Simulation summary

compound & system & functional & remark & result \\
\hline
cassiterite (O$_2$Sn) & substitutional Fe on the Sn site, charge +1, 3 unpaired electrons & PBEsol (partly with r2SCAN force constants) + T-matrix & not checked against measurements; the defect's scattering is probably a little low; a charged defect's resonance can depend on the cell's size; leaves out scattering by the defect's spin or reorientation; the change in the bonds probably reaches beyond the atoms calculated; sensitive to a small gap between the defect's levels & lowest phonon resonance frequency (sharp or broad resonance) in the scattering phase shifts 4.4 THz \\
α-cristobalite SiO2(101) with 4.9 single silanols per nm² & band of the torsion of OH bonded to Si (one mode per cell) at the reacting site after the step O-SiMe3* + HfCl4 → O-HfCl3* + SiMe3Cl (earlier: SiMe3(NMe2) binds at O-H and loses NMe2 as HNMe2), 1.6 nm² cell & r2SCAN+rVV10 & not checked against measurements; the product may have lower forms & IR intensity per cell with the field normal to the surface 3.5 km/mol \\
HfO$_2$($\bar{1}$11) (monoclinic, fluorinated, F coverage 18.3 nm⁻²) & C atom (bonded to 3 H and C; 1.9 Å above the adsorbate-free surface's top heavy atom) of intact adsorbed ZnEt2, coverage 0.76 per nm² & r2SCAN ΔSCF on r2SCAN+rVV10 geometries & not checked against measurements; the surface is metastable, as it has a lower form; a bond of the surface opens & C 1s binding energy shift vs. C bonded to 3 H and C in gas-phase DEZ -0.53 eV; initial-state part of the C 1s shift (relative to C bonded to 3 H and C in gaseous ZnEt2) 0.43 eV; relaxation (final-state) contribution to the C 1s core-level shift relative to C bonded to 3 H and C in gaseous Zn(C2H5)2 -0.96 eV \\
0.25 ML O(hcp)/Ru(0001)-(2×2) & C atom (bonded to 2 H, C and Zn; C-C 1.53 Å, C-Zn 1.97 Å) of intact adsorbed ZnEt2, coverage 0.57 per nm² & RPBE ΔSCF on r2SCAN+rVV10 geometries & its lab check passed, but had no case like this; at best metastable, as a reacted form is lower & C 1s binding energy (referenced to the Fermi level, calibrated to one measured line) 283.10 eV \\